DFT results

Q: What does r²SCAN+rVV10 give for ZnEt2 adsorbed on hydroxylated wurtzite ZnO(0001), with 5.6 bridging OH per nm² (molecularly adsorbed at 0.92 per nm²) (remark: not checked against measurements; the slab has an unscreened polarization field; at best metastable, as a reacted form is lower in r2SCAN+rVV10; a bond of the surface opens)?
A: The ΔE_ads (negative means binding) is -1.59 eV.

Task: estimate the RPBE//rev-vdW-DF2 result for N-precovered Mo(110) (7.1 N per nm²) with adsorbed MoOF (1.12 nm² surface supercell) (remark: the same calculation in rev-vdW-DF2 missed its lab check on clean surfaces; the layer rearranges into a higher form than its reference, and a lower one may exist).
Answer: binding energy to the surface (negative if bound) -3.75 eV and shift in adsorption energy vs. the clean surface (positive if weaker) 0.64 eV

Task: estimate the r²SCAN+rVV10//rev-vdW-DF2 result for SiHBr3* on the Si-terminated hexagonal MoSi2(10-11) surface (remark: the same calculation in rev-vdW-DF2 missed its lab check).
Answer: binding energy to the surface (negative if bound) -0.52 eV and formation energy (gas-phase references: HBr, SiH4, H2) -2.93 eV

Task: estimate the rev-vdW-DF2//r²SCAN+rVV10 result for AsH3 adsorbed on OH-terminated amorphous HfO2 (6.7 OH nm⁻²) (molecularly adsorbed at 0.84 per nm²) (remark: not checked against measurements; one small patch, and a learned potential made the glass).
Answer: ΔE_ads (negative means binding) -0.43 eV

Q: What does RPBE-D3//r²SCAN+rVV10 give for hexafluorobutadiene adsorbed on Si(100)-(2×1), with one OH and one H on each dimer, and every OH on the same side of the row (molecularly adsorbed at 0.85 per nm²) (remark: not checked against measurements; at best metastable, as a reacted form is lower in r2SCAN+rVV10)?
A: The ΔE_ads (negative means binding) is -0.29 eV.

Task: estimate the rev-vdW-DF2//r²SCAN+rVV10 result for C2H4 on am-SiO2 with a surface Si-CH3 concentration of 4.1×10¹⁴ cm⁻² (molecularly adsorbed at 0.69 per nm²) (remark: not checked against measurements; one small patch, and a learned potential made the glass; at best metastable, as a reacted form is lower in r2SCAN+rVV10).
Answer: ΔE_ads (negative means binding) -0.32 eV

Q: What does ωB97M-V//r²SCAN+rVV10 give for Si2H6 bound to hydroxylated α-Al2O3(0001), areal density of bridging OH 15.3/nm² (molecularly adsorbed at 0.73 per nm²) (remark: not checked against measurements)?
A: The ΔE_ads (negative means binding) is -0.44 eV.

Q: What does rev-vdW-DF2 give for SiMe2Cl2 adsorbed on bare Ir(111) (coverage 0.98 per nm², intact) (remark: the same calculation in r2SCAN+rVV10 missed its lab check; at best metastable, as a reacted form is lower in r2SCAN+rVV10)?
A: The ΔE_ads (negative means binding) is -0.55 eV.

Q: What does RPBE-D3//r²SCAN+rVV10 give for SiH4(ads) on freestanding ML-WSe2 (molecularly adsorbed at 0.66 per nm²) (remark: not checked against measurements)?
A: The ΔE_ads (negative means binding) is -0.23 eV.

Q: What does HSE06-D3//r²SCAN+rVV10 give for WF6 adsorbed on the (0001) face of β-Si3N4 carrying 6.0 × 10¹⁴ cm⁻² NH2 and 6.0 × 10¹⁴ cm⁻² NH (molecularly adsorbed at 0.67 per nm²) (remark: not checked against measurements)?
A: The ΔE_ads (negative means binding) is -1.05 eV.

Q: What does rev-vdW-DF2//r²SCAN+rVV10 give for CH2F2 on H-terminated Si0.5Ge0.5(100)-(2×1), with one H per dimer atom (molecularly adsorbed at 0.82 per nm²) (remark: not checked against measurements; one random arrangement of the alloy)?
A: The ΔE_ads (negative means binding) is -0.18 eV.

Task: estimate the RPA@PBEsol//r²SCAN+rVV10 result for AlCl3 on the unhydroxylated, clean rutile TiO2(110) slab (molecularly adsorbed at 0.87 per nm²) (remark: not checked against measurements; depends on the slab's thickness; counts from the monomer, though the vapour can be largely dimers).
Answer: ΔE_ads (negative means binding) -2.21 eV

Task: estimate the RPBE-D3//r²SCAN+rVV10 result for hexafluorobutadiene adsorbed on bare rutile SnO2(110) (molecularly adsorbed at 0.78 per nm²) (remark: not checked against measurements; electrons probably enter the slab's conduction band, so it's sensitive to the cell and method; a lower structure may have been missed; depends on the slab's thickness).
Answer: ΔE_ads (negative means binding) -2.32 eV

Task: estimate the vdW-DF2 result for CH2F2 on clean Ru(0001) (molecularly adsorbed at 0.99 per nm²) (remark: the same calculation in r2SCAN+rVV10 missed its lab check).
Answer: ΔE_ads (negative means binding) -0.22 eV

Task: estimate the vdW-DF2 result for trisilylamine adsorbed on bare W(110) (molecularly adsorbed at 0.88 per nm²) (remark: the same calculation in r2SCAN+rVV10 missed its lab check; partly dissociated, with a bond stretched by over 18%; at best metastable, as a reacted form is lower in r2SCAN+rVV10).
Answer: ΔE_ads (negative means binding) -2.76 eV

Q: What does vdW-DF2 give for atomic H adsorbed on TiN(111), with a full layer of NH in the places of the next N (1.08 adsorbates per nm²) (remark: not checked against measurements; an idealized termination)?
A: The ΔE_ads (negative means binding) is -2.01 eV and the Ead referenced to 0.5 H2 is 0.44 eV.

Task: estimate the rev-vdW-DF2//r²SCAN+rVV10 result for O2 adsorbed on bare bixbyite In2O3(111) (coverage 0.56 per nm², intact) (remark: not checked against measurements).
Answer: ΔE_ads (negative means binding) -0.17 eV

Q: What does rev-vdW-DF2//r²SCAN+rVV10 give for NO adsorbed at the fluorinated (-111) face of monoclinic ZrO2, 18.0 F per square nanometre (molecularly adsorbed at 0.75 per nm²) (remark: not checked against measurements; the surface is metastable, as it has a lower form)?
A: The ΔE_ads (negative means binding) is -0.37 eV.

Task: estimate the RPBE-D3//r²SCAN+rVV10 result for BF3 adsorbed at the hydroxylated (111) facet of bixbyite-structured Y2O3 bearing 3.1 bridging OH groups per nm² (molecularly adsorbed at 0.52 per nm²) (remark: not checked against measurements).
Answer: ΔE_ads (negative means binding) -2.41 eV

Task: estimate the RPBE//rev-vdW-DF2 result for CH3C(CH2)OH on Si-terminated CoSi2(111) (remark: the same calculation in rev-vdW-DF2 missed its lab check).
Answer: binding energy to the surface (negative if bound) -0.09 eV and formation energy (gas-phase references: CH4, H2O, H2) 3.63 eV